Computed values

Within PBEsol, a (112̄0)-oriented surface of LuSF [R3̄m, #166] (thickness t = 5.8 Å) is found to have a computed smallest direct gap of 2.220 eV.